crystal, symmetry, system, method, remark, result
free-standing (011) slab of polar orthorhombic (Pca21) ZrO2 with 8 cation layers, -, "polar along c, each face carrying 2 H2O per 38 Å² surface cell", PBEsol on r2SCAN+rVV10 geometries, not checked against measurements, energy of the parent bulk crystal relative to the bulk monoclinic (P21/c) phase 52.3 meV per cation
α-cristobalite SiO2(101) slab with single (Q3) silanols at a coverage of 4.9 nm⁻², -, "C atom (in C3H7ClSi; bonded to 3 H and C) of the adsorbed product of the step O-Si(nPr)Cl2* + H → O-Si(nPr)Cl* + HCl (earlier: Si(nPr)Cl3 binds at O-H and loses Cl as HCl), adsorbed at a surface density of 0.61 × 10¹⁴ per cm²", PBEsol ΔSCF on r2SCAN+rVV10 geometries, "its lab check passed, but had no case like this; the product may have lower forms", "C 1s binding energy (referenced to the vacuum level of the adsorbate-free surface, calibrated to one measured line) 290.12 eV"
"NiSi(111), Ni/Si-terminated: cyclo[CH(SiH2)CHCHCHCH]* → cyclo[CH(SiH)CHCHCHCH]* + H*", -, -, rev-vdW-DF2, "this method missed its lab check; the surface itself rearranges; a lower path, on which other bonds change too, may exist", transition-state energy relative to the adsorbed reactant 0.46 eV
2H-MoSe2, P63/mmc, interstitial Si, DD-RSH-CAM, -, distance between Si and its nearest neighbor Mo in the 0 charge state 2.25 Å; distance between Si and its nearest neighbor Se in the -2 charge state 2.10 Å
ordered Ge0.25Si0.75, P-4m2, "substitutional Ag on the Si site, ordered alloy, host site 2g (neighbors: 2 × Si, 2 × Ge, ⟨d⟩ = 2.38 Å)", r2SCAN with HSE06 band edges, a further charge may be stable; this method missed its lab check, "maximum stable charge state, q_max 0.00 e; minimum stable charge state -1 e"
intermetallic RuAl, Pm-3m, "(112)[11-1] shear loading, all other σij = 0", r2SCAN, "not checked against measurements; run without spin, though a magnetic state lies lower at the highest stress; approximate; only a few wavevectors were tested", σ_true at first loss of stability (by phonon softening) 19.1 GPa; engineering shear strain at which the crystal first becomes unstable 19.2 %
gas-phase dissociative ionization e⁻ + EtCpH → C5H5 (SMILES [C]1=CC=CC1) + C2H5⁺ + 2 e⁻, -, parent molecule: 1-ethylcyclopentadiene, CCSD(T)//ωB97X-D3(BJ), -, thermochemical onset at 0 K 12.62 eV
*Ru(CH3CH) → *Ru + *CH3CH on Ru(0001), -, -, RPBE//rev-vdW-DF2, this method puts whole depositions too far uphill, reaction energy with each species adsorbed separately -0.12 eV
fourth transition state in the aqueous cleavage of the Si-N bond of Si(NH2)2F-NHSiH3 (a cluster model of silicon nitride) by water (helped by F⁻), -, "3 further explicit waters, etchant at 1 mol/L, associative path; at this point: Si-N breaks", ωB97M-V/SMD//B3LYP-D4, -, WBI(Si–N_leaving) 0.20; net atomic charge of the silicon centre from intrinsic atomic orbitals 1.82 e; IAO charge q(N) of the leaving atom -0.97 e
first intermediate in the aqueous cleavage of the Ge-Sn bond of GeF3-SnH3 (a cluster model of GeSn) by water, -, "3 further explicit waters, in pure water, associative path; at this point: adduct", ωB97M-V/SMD//B3LYP-D4, -, WBI(Ge–Sn_leaving) 0.86; net atomic charge of the germanium centre from intrinsic atomic orbitals 1.35 e; IAO charge q(Sn) of the leaving atom 0.55 e
bulk AlF3, R-3c, "etch reaction AlF3(s) + 3 H(Me2amd)(g) → Al(Me2amd)3(g) + 3 HF(g) (Me2amd = N,N'-dimethylacetamidinate)", RPBE//r2SCAN+rVV10, only r2SCAN+rVV10 has a lab check's verdict, net reaction energy per atom removed 3.36 eV
reaction Al(CH3CH(CH2)CH3)(Me-amd)* → Al(Me-amd)* + CH3CH(CH2)CH3* on Al-terminated θ-CuAl2(001), -, "Me-amd: N,N'-dimethylacetamidinate", rev-vdW-DF2, this method puts whole depositions too far uphill, reaction energy with each species adsorbed separately 0.33 eV
Cl substituting for Al at the metastable form of the coincidence interface of NiAl(110) with N-terminated wurtzite AlN(000-1), -, "interfacial solute density of one atom per 0.93 nm², 8:11 surface cells in coincidence at 12.4°, AlN side strained by 3.7% and -2.7%", r2SCAN, "not checked against measurements; an idealized interface, with no sites tried inside the AlN; the clean interface may be only metastable; the solute relaxes over 1 Å off that site", "E_seg,min (from a substitutional site in bulk NiAl, negative if bound) -2.84 eV"
gaseous RuCpMe, -, name: (cyclopentadienyl)(methyl)ruthenium, CCSD(T)//ωB97X-D3(BJ), not checked against measurements; a ground state's spin is unsure, EA_adiab 0.36 eV; vertical detachment energy of the anion 0.58 eV
CHCHCHCC adsorbed on the (111) facet of CoSi2 with Si as the terminating layer, -, -, optB88-vdW//rev-vdW-DF2, the same calculation in rev-vdW-DF2 missed its lab check, reaction energy of formation from gaseous CH4 and gaseous H2 6.73 eV
gaseous MoH(OSi(OH)(OSiH3)2)(CO)5, -, -, ωB97X-D3(BJ), -, dipole moment μ 1.83 D
Mo(CH2CHCH)/Mo(110) adsorption system, -, -, rev-vdW-DF2, this method missed its lab check, "E_f [reference phases: Mo(s), CH4(g), H2(g)] 2.82 eV"
formation of the loosely bound complex BCl(OH)⁻ and a free Cl atom by DEA to BCl2(OH) in the gas phase, -, -, CCSD(T)//ωB97X-D3(BJ), not checked against measurements, thermochemical onset at 0 K 3.08 eV
the gas-phase reaction SbMe2Et → SbMe2 + Et, -, -, PBE0-D3(BJ), -, bond dissociation enthalpy at 298 K 226.3 kJ/mol; reaction entropy at 298 K and 1 bar 179 J/(mol K)
P21/c Hf0.5Zr0.5O2 with 6.25% of the cations replaced by Gd and 6.25% by Ta, -, "σ = 0, single SQS configuration, Hf14Zr14Gd2Ta2O64", r2SCAN+rVV10, -, average Bader charge of Gd 2.19 e; average Bader charge of Hf 2.72 e; average Bader charge of Zr 2.68 e; average Bader charge of Ta 3.04 e; average Bader charge of O -1.35 e
amorphous In-Ga-Zn oxide (In:Ga:Zn = 3:1:2), -, "Zn atom (bonded to 5 O at 1.95 to 2.12 Å), defect-free, quenched sample 4", r2SCAN, such values missed their lab check; a learned potential made the glass, ⁶⁷Zn NMR quadrupolar coupling parameter C_Q -19.1 MHz; asymmetry parameter of the nuclear quadrupole interaction 0.24
gaseous GaBr3(thf), -, name: tribromo(tetrahydrofuran)gallium, r2SCAN-D4//ωB97X-D3(BJ), not checked against measurements, ionisation energy (vertical) 9.28 eV; adiabatic ionization potential 9.07 eV; adiabatic electron affinity (optimised anion fragmented but still loosely held together) 1.27 eV; VDE of the anionic complex of weakly interacting fragments 3.39 eV
amorphous gallium-zinc oxide (1:2 Ga:Zn), -, "O atom (bonded to 4 Zn; 3.93 Å from the defect) at an O vacancy holding two H (charge +2; as one H on metal and a hydroxyl; the missing O was bonded to 2 Ga and 1 Zn; nearest metals Ga at 1.8 Å, Ga at 1.9 Å, Zn at 2.3 Å, Zn at 2.7 Å and Zn at 3.6 Å)", r2SCAN, "not checked against measurements; a learned potential made the glass; without the cell's charged background, about 0.2 eV higher per unit of positive charge; with the core hole its sign may differ", "O 1s binding energy shift without final-state effects, relative to the O average in the defect-free film -0.29 eV; O 1s binding energy shift in the initial-state approximation, relative to the same atom without the defect 0.11 eV"
amorphous In-Ga-Zn-O (In:Ga:Zn = 2:1:3), -, "O atom (of a hydroxyl; neighbours In at 2.11 Å (which has 5 O), In at 2.25 Å (6 O); H at 0.980 Å; 0.98 Å from the defect) at interstitial H (charge -1; as a hydroxyl; nearest metals In at 2.5 Å, Zn at 2.7 Å, In at 2.8 Å, In at 2.8 Å and In at 3.1 Å)", r2SCAN ΔSCF, "a learned potential made the glass; it may ionize in a larger cell; metals trap two of the electrons, and in HSE06 such forms are almost never as stable as charge +1; includes a lasting rearrangement of the glass; without the cell's charged background, about 0.2 eV higher per unit of positive charge", O 1s XPS binding energy shift vs. the mean over O atoms in the defect-free film 0.93 eV